elementary step cyclo[C(CH(CH$_2$)(CH$_3$))CHCHC(CH$_3$)CHCH]* -> cyclo[C(C(CH$_2$)(CH$_3$))CHCHC(CH$_3$)CHCH]* + H* on the Ru(10-15) surface by optB88-vdW//rev-vdW-DF2 (remark: the same calculation in rev-vdW-DF2 missed its lab check) => activation barrier from the adsorbed reactant 0.44 eV